First-principles data

## polar o-phase (Pca21) HfO2 containing uncompensated O vacancies at a site concentration of 3.12%, zero stress, Hf32O62 supercell, homogeneous polarization switching via the tetragonal phase
r2SCAN results
remark: the same calculation in r2SCAN+rVV10 missed its lab check; real films switch at far lower fields
intrinsic coercive field from the maximum slope of the switching path, forward: 18.7 MV/cm
ideal coercive field from the steepest point of the switching energy profile, backward: 18.6 MV/cm

## Ce-substituted Pca2₁ ZrO2, 6.25% of cation sites, Zr30Ce2O64 SQS (one configuration), (111) film strained biaxially by -3%, collective polarization reversal, anions crossing the cation planes, Pbcm-mediated
PBEsol results
remark: the same calculation in r2SCAN+rVV10 missed its lab check; real films switch at far lower fields
intrinsic coercive field from the maximum slope of the switching path, forward: 13.7 MV/cm
ideal coercive field from the steepest point of the switching energy profile, backward: 12.4 MV/cm

## polar orthorhombic (Pca2_1) ZrO2, Ge on 6.25% of cation sites, dopants filling adjacent cation planes in turn, planes normal to the polar phase's c axis, zero stress, Zr30Ge2O64 supercell, homogeneous polarization switching via the tetragonal phase
r2SCAN results
remark: the same calculation in r2SCAN+rVV10 missed its lab check; real films switch at far lower fields
intrinsic coercive field from the maximum slope of the switching path, forward: 6.9 MV/cm
ideal coercive field from the steepest point of the switching energy profile, backward: 7.0 MV/cm

## cation-codoped polar orthorhombic HfO2 containing In (12.5% of cation sites) and Nb (12.5% of cation sites), cell relaxed to zero stress, single Hf24In4Nb4O64 SQS, all units switched together via the tetragonal structure
r2SCAN+rVV10 results
remark: this method missed its lab check; the tetragonal structure is no minimum here, so the path may pass by others; real films switch at far lower fields
intrinsic coercive field from the maximum slope of the switching path, forward: 13.3 MV/cm
ideal coercive field from the steepest point of the switching energy profile, backward: 14.0 MV/cm

## polar o-phase of Hf0.75Zr0.25O2 (Pca2₁), cell relaxed to zero stress, single Hf24Zr8O64 SQS, all units switched together via the tetragonal structure
PBEsol results
remark: the same calculation in r2SCAN+rVV10 missed its lab check; real films switch at far lower fields
intrinsic coercive field from the maximum slope of the switching path, forward: 16.4 MV/cm
ideal coercive field from the steepest point of the switching energy profile, backward: 16.1 MV/cm

## polar Pca2₁ phase of ZrO2 with 6.25 cat.% Y and compensating vacancies on 1.56% of O sites, Zr30Y2O63 SQS (one configuration), (001) film strained biaxially by -2%, collective polarization reversal, anions crossing the cation planes, Pbcm-mediated
r2SCAN results
remark: the same calculation in r2SCAN+rVV10 missed its lab check; real films switch at far lower fields
intrinsic coercive field from the maximum slope of the switching path, forward: 16.4 MV/cm
ideal coercive field from the steepest point of the switching energy profile, backward: 17.3 MV/cm

## polar Pca2₁ phase of Hf0.5Zr0.5O2 with 3.12 cat.% Pb and compensating vacancies on 1.56% of O sites, cell relaxed to zero stress, single Zr16Hf15PbO63 SQS, all units switched together through Pbcm, oxygen penetrating the cation planes
PBEsol results
remark: the same calculation in r2SCAN+rVV10 missed its lab check; real films switch at far lower fields
intrinsic coercive field from the maximum slope of the switching path, forward: 15.4 MV/cm
ideal coercive field from the steepest point of the switching energy profile, backward: 15.4 MV/cm

## polar orthorhombic Hf0.5Zr0.5O2 containing Si on 3.12% of cation sites and uncompensated V_O on 1.56% of O sites, cell relaxed to zero stress, single Zr16Hf15SiO63 SQS, all units switched together via the tetragonal structure
r2SCAN+rVV10 results
remark: this method missed its lab check; real films switch at far lower fields
intrinsic coercive field from the maximum slope of the switching path, forward: 9.8 MV/cm
ideal coercive field from the steepest point of the switching energy profile, backward: 7.6 MV/cm

## polar Pca2₁ phase of Hf0.5Zr0.5O2 with 3.12 cat.% Ca and compensating vacancies on 1.56% of O sites, Zr16Hf15CaO63 SQS (one configuration), (001) film strained biaxially by -3%, collective polarization reversal, anions crossing the cation planes, Pbcm-mediated
r2SCAN results
remark: the same calculation in r2SCAN+rVV10 missed its lab check; real films switch at far lower fields
intrinsic coercive field from the maximum slope of the switching path, forward: 18.2 MV/cm
ideal coercive field from the steepest point of the switching energy profile, backward: 19.6 MV/cm

## HfO2 (polar orthorhombic, Pca2_1) co-doped with La on 6.25% and Ce on 3.12% of cation sites, with charge-compensating vacancies on 1.56% of the O sublattice, cell relaxed to zero stress, single Hf29La2CeO63 SQS, all units switched together via the tetragonal structure
PBEsol results
remark: the same calculation in r2SCAN+rVV10 missed its lab check; the tetragonal structure is distorted; real films switch at far lower fields
intrinsic coercive field from the maximum slope of the switching path, forward: 21.0 MV/cm
ideal coercive field from the steepest point of the switching energy profile, backward: 8.7 MV/cm

## polar orthorhombic (Pca21) ZrO2 with Mg on 3.12% of the cation sites and compensating vacancies on 1.56% of the O sites, (111) film at +1% biaxial strain, one quasi-random Zr31MgO63 cell, uniform polarization reversal with the polar and spacer layers swapping roles
LDA results
remark: the same calculation in r2SCAN+rVV10 missed its lab check; real films switch at far lower fields
intrinsic coercive field from the maximum slope of the switching path, forward: 8.5 MV/cm
ideal coercive field from the steepest point of the switching energy profile, backward: 6.6 MV/cm

## polar o-phase of ZrO2 (Pca2₁), (001) orientation, +1% biaxial strain, uniform P reversal, polar ↔ spacer layer exchange
LDA results
remark: the same calculation in r2SCAN+rVV10 missed its lab check; real films switch at far lower fields
intrinsic coercive field from the maximum slope of the switching path, forward: 11.1 MV/cm
ideal coercive field from the steepest point of the switching energy profile, backward: 10.9 MV/cm

## polar orthorhombic (Pca21) HfO2 with Al on 6.25% of the cation sites and F on 3.12% of the anion sites, stress-free, one quasi-random Hf30Al2O62F2 cell, uniform polarization reversal through the tetragonal structure
LDA results
remark: the same calculation in r2SCAN+rVV10 missed its lab check; the tetragonal structure is distorted; real films switch at far lower fields
intrinsic coercive field from the maximum slope of the switching path, forward: 15.9 MV/cm
ideal coercive field from the steepest point of the switching energy profile, backward: 17.7 MV/cm

## cation-codoped polar orthorhombic Hf0.5Zr0.5O2 containing Al (6.25% of cation sites) and Ta (6.25% of cation sites), no applied stress, Hf14Zr14Al2Ta2O64 quasirandom supercell (one configuration), homogeneous reversal via polar-spacer layer interchange
r2SCAN+rVV10 results
remark: this method missed its lab check; another path to the same state is lower; real films switch at far lower fields
intrinsic coercive field from the maximum slope of the switching path, forward: 11.0 MV/cm
ideal coercive field from the steepest point of the switching energy profile, backward: 9.1 MV/cm

## polar orthorhombic (Pca21) HfO2 with Al on 6.25% of the cation sites and compensating vacancies on 1.56% of the O sites, stress-free, one quasi-random Hf30Al2O63 cell, uniform polarization reversal through the tetragonal structure
LDA results
remark: the same calculation in r2SCAN+rVV10 missed its lab check; the tetragonal structure is distorted; real films switch at far lower fields
intrinsic coercive field from the maximum slope of the switching path, forward: 12.5 MV/cm
ideal coercive field from the steepest point of the switching energy profile, backward: 9.0 MV/cm

## wurtzite Al0.67Sc0.33N with B on 8.33% of the cation sites, (0001) film at -2% biaxial strain, one quasi-random Al28Sc16B4N48 cell, uniform polarization reversal through the layered hexagonal structure
r2SCAN+rVV10 results
remark: this method missed its lab check; real films switch at far lower fields
intrinsic coercive field from the maximum slope of the switching path, forward: 25.9 MV/cm
ideal coercive field from the steepest point of the switching energy profile, backward: 42.5 MV/cm

## cation-codoped polar orthorhombic HfO2 containing Sc (3.12% of cation sites) and Ta (3.12% of cation sites), no applied stress, Hf30ScTaO64 quasirandom supercell (one configuration), homogeneous reversal via polar-spacer layer interchange
r2SCAN+rVV10 results
remark: this method missed its lab check; real films switch at far lower fields
intrinsic coercive field from the maximum slope of the switching path, forward: 16.3 MV/cm
ideal coercive field from the steepest point of the switching energy profile, backward: 16.2 MV/cm

## polar Pca2₁ phase of HfO2 with 6.25 cat.% Sc and compensating vacancies on 1.56% of O sites, Hf30Sc2O63 SQS (one configuration), (001) film strained biaxially by -3%, collective polarization reversal, anions crossing the cation planes, Pbcm-mediated
PBEsol results
remark: the same calculation in r2SCAN+rVV10 missed its lab check; real films switch at far lower fields
intrinsic coercive field from the maximum slope of the switching path, forward: 19.9 MV/cm
ideal coercive field from the steepest point of the switching energy profile, backward: 21.5 MV/cm

## polar Pca2₁ phase of HfO2 with 3.12 cat.% Ba and compensating vacancies on 1.56% of O sites, (001) film, -3% biaxial strain, Hf31BaO63 SQS cell, homogeneous polarization switching with polar and spacer layers interchanged
LDA results
remark: the same calculation in r2SCAN+rVV10 missed its lab check; real films switch at far lower fields
intrinsic coercive field from the maximum slope of the switching path, forward: 17.4 MV/cm
ideal coercive field from the steepest point of the switching energy profile, backward: 14.3 MV/cm

## polar orthorhombic (Pca21) ZrO2 with Te on 6.25% of the cation sites, stress-free, one quasi-random Zr30Te2O64 cell, uniform polarization reversal with oxygen crossing the cation planes, through Pbcm
PBEsol results
remark: the same calculation in r2SCAN+rVV10 missed its lab check; real films switch at far lower fields
intrinsic coercive field from the maximum slope of the switching path, forward: 15.7 MV/cm
ideal coercive field from the steepest point of the switching energy profile, backward: 15.6 MV/cm

## Ti-substituted Pca2₁ HfO2, 6.25% of cation sites, (111) film, -3% biaxial strain, Hf30Ti2O64 SQS cell, homogeneous polarization switching via the tetragonal phase
PBEsol results
remark: the same calculation in r2SCAN+rVV10 missed its lab check; real films switch at far lower fields
intrinsic coercive field from the maximum slope of the switching path, forward: 10.7 MV/cm
ideal coercive field from the steepest point of the switching energy profile, backward: 13.4 MV/cm

## polar Pca2₁ phase of Hf0.5Zr0.5O2 with 6.25 cat.% Gd and compensating vacancies on 1.56% of O sites, Hf15Zr15Gd2O63 SQS (one configuration), (001) film strained biaxially by -3%, collective polarization reversal, anions crossing the cation planes, Pbcm-mediated
r2SCAN+rVV10 results
remark: this method missed its lab check; real films switch at far lower fields
intrinsic coercive field from the maximum slope of the switching path, forward: 17.9 MV/cm
ideal coercive field from the steepest point of the switching energy profile, backward: 15.7 MV/cm

## polar Pca2₁ phase of Hf0.5Zr0.5O2 with 6.25 cat.% Co and compensating vacancies on 3.12% of O sites, cell relaxed to zero stress, single Hf15Zr15Co2O62 SQS, all units switched together through Pbcm, oxygen penetrating the cation planes
r2SCAN+rVV10 results
remark: this method missed its lab check; real films switch at far lower fields
intrinsic coercive field from the maximum slope of the switching path, forward: 20.1 MV/cm
ideal coercive field from the steepest point of the switching energy profile, backward: 13.1 MV/cm

## wurtzite Al0.75Sc0.25N alloyed with B at 8.33% of the cation sites, σ = 0, Al32Sc12B4N48 SQS (one configuration), homogeneous P reversal, wurtzite → h-BN-like → inverted wurtzite
r2SCAN+rVV10 results
remark: this method missed its lab check; real films switch at far lower fields
intrinsic coercive field from the maximum slope of the switching path, forward: 21.3 MV/cm
ideal coercive field from the steepest point of the switching energy profile, backward: 23.8 MV/cm

## polar orthorhombic (Pca21) HfO2 with Ni on 9.38% of the cation sites and compensating vacancies on 4.69% of the O sites, stress-free, one quasi-random Hf29Ni3O61 cell, uniform polarization reversal through the tetragonal structure
r2SCAN results
remark: the same calculation in r2SCAN+rVV10 missed its lab check; probably an upper bound; an electronic state is unsure; real films switch at far lower fields
intrinsic coercive field from the maximum slope of the switching path, forward: 11.2 MV/cm
ideal coercive field from the steepest point of the switching energy profile, backward: 7.5 MV/cm

## wurtzite GaN with La on 33.3% of the cation sites, (0001) film at +1% biaxial strain, one quasi-random Ga32La16N48 cell, uniform polarization reversal through the layered hexagonal structure
PBEsol results
remark: the same calculation in r2SCAN+rVV10 missed its lab check; real films switch at far lower fields
intrinsic coercive field from the maximum slope of the switching path, forward: 33.3 MV/cm
ideal coercive field from the steepest point of the switching energy profile, backward: 28.0 MV/cm

## wurtzite AlN alloyed with Sc at 25% of the cation sites, (0001) film, +3% biaxial strain, Al36Sc12N48 SQS cell, homogeneous polarization switching via the h-BN-like structure
PBEsol results
remark: the same calculation in r2SCAN+rVV10 missed its lab check; real films switch at far lower fields
intrinsic coercive field from the maximum slope of the switching path, forward: 9.7 MV/cm
ideal coercive field from the steepest point of the switching energy profile, backward: 9.3 MV/cm

## Si-substituted Pca2₁ ZrO2, 3.12% of cation sites, cell relaxed to zero stress, single Zr31SiO64 SQS, all units switched together via the tetragonal structure
r2SCAN+rVV10 results
remark: this method missed its lab check; the path passes a structure below both polar states; real films switch at far lower fields
intrinsic coercive field from the maximum slope of the switching path, forward: 7.4 MV/cm
ideal coercive field from the steepest point of the switching energy profile, backward: 7.4 MV/cm

## polar Pca2₁ phase of Hf0.5Zr0.5O2 with 6.25 cat.% Y and compensating vacancies on 1.56% of O sites, Hf15Zr15Y2O63 SQS (one configuration), (111) film strained biaxially by -2%, collective polarization reversal, anions crossing the cation planes, Pbcm-mediated
PBEsol results
remark: the same calculation in r2SCAN+rVV10 missed its lab check; real films switch at far lower fields
intrinsic coercive field from the maximum slope of the switching path, forward: 16.3 MV/cm
ideal coercive field from the steepest point of the switching energy profile, backward: 15.1 MV/cm

## polar orthorhombic (Pca21) Hf0.5Zr0.5O2 with Pb on 6.25% of the cation sites and compensating vacancies on 3.12% of the O sites, stress-free, one quasi-random Hf15Zr15Pb2O62 cell, uniform polarization reversal with oxygen crossing the cation planes, through Pbcm
r2SCAN+rVV10 results
remark: this method missed its lab check; real films switch at far lower fields
intrinsic coercive field from the maximum slope of the switching path, forward: 14.9 MV/cm
ideal coercive field from the steepest point of the switching energy profile, backward: 14.8 MV/cm

## magnesium- and tantalum-codoped wurtzite GaN, with 33.3% and 16.7% of cation sites occupied, respectively, σ = 0, Ga24Mg16Ta8N48 SQS (one configuration), homogeneous P reversal, wurtzite → h-BN-like → inverted wurtzite
r2SCAN results
remark: the same calculation in r2SCAN+rVV10 missed its lab check; real films switch at far lower fields
intrinsic coercive field from the maximum slope of the switching path, forward: 13.6 MV/cm
ideal coercive field from the steepest point of the switching energy profile, backward: 16.3 MV/cm

## polar orthorhombic (Pca21) HfO2 with Ta on 12.5% of the cation sites and compensating vacancies on 3.12% of the cation sites, stress-free, one quasi-random Hf27Ta4O64 cell, uniform polarization reversal through the tetragonal structure
PBEsol results
remark: the same calculation in r2SCAN+rVV10 missed its lab check; the tetragonal structure is distorted; real films switch at far lower fields
intrinsic coercive field from the maximum slope of the switching path, forward: 14.8 MV/cm
ideal coercive field from the steepest point of the switching energy profile, backward: 11.8 MV/cm